Simulation summary

formula	space group	method	real part ε1 of the complex permittivity for 633 nm light	absorptive part ε2 of the complex permittivity for 633 nm light
Cu6Zn5In	No. 65	r²SCAN	-5.9	3.9
ScGeO	No. 129	r²SCAN	-7.5	19